Simulation summary

| formula | space group | system | theory | result |
|---|---|---|---|---|
| HfZrO4 (HZO) | P-4m2 | - | DFT (LDA) | calculated minimum direct band gap 4.272 eV |
| LiSbZr2O6 | P4/mmm | - | DFT-PBE | formation energy from the elements -2.28 eV atom⁻¹ |
| NaF2 | - | isolated sheet | DFT-PBEsol | formation energy from the elements -1.63 eV atom⁻¹ |
| Ni2Pb3O8 | C2 | - | PBE+U | atomic volume 13.1 Å³ per atom |